Simulation summary

the gas-phase ligand exchange Ru(C2H5)Cp(CO)2 + SiH(CH3)3 → RuHCp(CO)2 + Si(CH2CH3)(CH3)3 was studied in transition-state theory with Eckart tunneling on r2SCAN-D4//ωB97X-D3(BJ) (remark: not checked against measurements; part of the path wasn't followed, so the barrier may be higher), where its decadic logarithm of the reaction rate constant in cm³ per molecule per second at 100 °C in the high-pressure limit equals -41.1, its decadic logarithm of the reaction rate constant in cm³ per molecule per second at 200 °C in the high-pressure limit equals -35.7, its decadic logarithm of the reaction rate constant in cm³ per molecule per second at 300 °C in the high-pressure limit equals -32.2 and its decadic logarithm of the reaction rate constant in cm³ per molecule per second at 400 °C in the high-pressure limit equals -29.7.